CuTe4V2 (Pm) | r2SCAN | Curie temperature TC: 317 K
Cl3Eu3LiO4Si (Pmna) | r2SCAN+U | Curie temperature TC: 3.4 K | magnetic transition temperature (MFA): 5.0 K | TCW: 4.9 K | spin wave (SW) bandwidth WSW: 0.68 meV | magnon stiffness: 0.95 meV Å² | exchange stiffness: 0.04 pJ/m
RbEu2I5 (P21/c) | r2SCAN+U | Curie temperature TC: 1.6 K | magnetic transition temperature (MFA): 2.9 K | TCW: 2.9 K | spin wave (SW) bandwidth WSW: 0.38 meV | magnon stiffness: 0.48 meV Å² | exchange stiffness: 0.01 pJ/m
CoIrSnTi (F-43m) | r2SCAN | Curie temperature TC: 174 K | magnetic transition temperature (MFA): 198 K | TCW: 198 K | spin wave (SW) bandwidth WSW: 59 meV | magnon stiffness: 254 meV Å² | exchange stiffness: 3.4 pJ/m
EuNaO4P (Cmcm) | r2SCAN+U | Curie temperature TC: 3.5 K | magnetic transition temperature (MFA): 11 K | TCW: 11 K | spin wave (SW) bandwidth WSW: 1.7 meV | magnon stiffness: 0.84 meV Å² | exchange stiffness: 0.02 pJ/m
La2Si (Pnma) | r2SCAN | Curie temperature TC: 394 K | magnetic transition temperature (MFA): 776 K | TCW: 771 K | spin wave (SW) bandwidth WSW: 853 meV
Ba2Cu2O5 (Pbam) | r2SCAN | Curie temperature TC: 16 K | magnon stiffness: 139 meV Å² | exchange stiffness: 0.14 pJ/m
MnCuAl2 (P4/mmm) | r2SCAN | Curie temperature TC: 827 K
Zr2MnFe (Fm-3m) | r2SCAN | Curie temperature TC: 909 K | magnetic transition temperature (MFA): 1170 K | TCW: 1170 K | spin wave (SW) bandwidth WSW: 377 meV | magnon stiffness: 932 meV Å² | exchange stiffness: 20 pJ/m
Fe4O5F3 (P1) | r2SCAN | Curie temperature TC: 320 K | magnetic transition temperature (MFA): 730 K
CoCrFeO4 (Imma) | r2SCAN | Curie temperature TC: 477 K | magnetic transition temperature (MFA): 616 K | TCW: -626 K | spin wave (SW) bandwidth WSW: 99 meV | magnon stiffness: 1740 meV Å² | exchange stiffness: 9.5 pJ/m; vs experiment: CoCrFeO4 (spinel, Fd-3m): Curie temperature = 430 K
VWFe2 (P4/mmm) | r2SCAN | Curie temperature TC: 834 K | magnon stiffness: 913 meV Å² | exchange stiffness: 22 pJ/m
EuGe2Rh2 (I4/mmm) | r2SCAN+U | Curie temperature TC: 6.7 K | magnetic transition temperature (MFA): 9.0 K | TCW: 9.0 K | spin wave (SW) bandwidth WSW: 1.5 meV; vs experiment: Curie-Weiss temperature = 13 K
AuCuV2 (P4mm) | r2SCAN | Curie temperature TC: 357 K | magnetic transition temperature (MFA): 452 K | TCW: -161 K | spin wave (SW) bandwidth WSW: 189 meV
EuO7Si2Th (C2) | r2SCAN+U | Curie temperature TC: 0.37 K | magnetic transition temperature (MFA): 0.49 K | TCW: 0.49 K | spin wave (SW) bandwidth WSW: 0.054 meV | magnon stiffness: 0.21 meV Å² | exchange stiffness: 0.00 pJ/m
Mn3V2Zr (P4/mmm) | r2SCAN (remark: may be wrong, to judge by measurements) | Curie temperature TC: 2540 K | magnetic transition temperature (MFA): 3520 K | TCW: -4600 K | spin wave (SW) bandwidth WSW: 844 meV | magnon stiffness: 3330 meV Å² | exchange stiffness: 51 pJ/m
Mg3Cr3O8 (R-3m) | r2SCAN | Curie temperature TC: 108 K | magnetic transition temperature (MFA): 155 K | TCW: 155 K | spin wave (SW) bandwidth WSW: 44 meV | magnon stiffness: 66 meV Å² | exchange stiffness: 1.5 pJ/m
Ni4CoPdSe8 (F-43m) | r2SCAN | Curie temperature TC: 438 K | magnetic transition temperature (MFA): 497 K | TCW: 497 K | spin wave (SW) bandwidth WSW: 182 meV
Ti4GeSe8 (R-3m) | r2SCAN | Curie temperature TC: 101 K
PdV5W4 (P4/mmm) | r2SCAN | Curie temperature TC: 116 K
Al2As2EuO7 (R32) | r2SCAN+U | Curie temperature TC: 0.58 K | magnetic transition temperature (MFA): 0.96 K | TCW: 0.96 K | spin wave (SW) bandwidth WSW: 0.10 meV | magnon stiffness: 0.21 meV Å² | exchange stiffness: 0.00 pJ/m
Ba3Nb2MoO9 (P-3m1) | r2SCAN | Curie temperature TC: 303 K
ordered Hf0.5Ti1.5Mn (P4/mmm) | r2SCAN | Curie temperature TC: 1090 K | magnetic transition temperature (MFA): 1370 K | TCW: 1370 K | spin wave (SW) bandwidth WSW: 439 meV
Ba4LuRe2O12 (R-3m) | r2SCAN | Curie temperature TC: 120 K
Ga2SiZr5 (I4/mcm) | r2SCAN | Curie temperature TC: 157 K | magnetic transition temperature (MFA): 333 K | TCW: 317 K
AuPt2Rh (P4/mmm) | r2SCAN | Curie temperature TC: 502 K
EuHf4O12Sr3 (Pm) | r2SCAN+U | Curie temperature TC: 0.69 K | magnetic transition temperature (MFA): 1.7 K | TCW: 1.7 K | spin wave (SW) bandwidth WSW: 0.25 meV
ZnMn3Nb2O9 (P3c1) | r2SCAN | Curie temperature TC: 78 K | magnetic transition temperature (MFA): 167 K | TCW: -198 K | spin wave (SW) bandwidth WSW: 24 meV | magnon stiffness: 57 meV Å² | exchange stiffness: 0.66 pJ/m
C14 Ni3SiTi2 | r2SCAN | Curie temperature TC: 149 K
AgBr6CrNa (P312) | r2SCAN | Curie temperature TC: 76 K | magnetic transition temperature (MFA): 85 K | TCW: 85 K | spin wave (SW) bandwidth WSW: 26 meV
FeMo2Ti8 (C2/m) | r2SCAN | Curie temperature TC: 238 K | magnetic transition temperature (MFA): 307 K | TCW: 307 K
EuF6Nb (R-3m) | r2SCAN+U | Curie temperature TC: 13 K | magnetic transition temperature (MFA): 18 K | TCW: 5.4 K | spin wave (SW) bandwidth WSW: 9.8 meV | magnon stiffness: 7.6 meV Å² | exchange stiffness: 0.15 pJ/m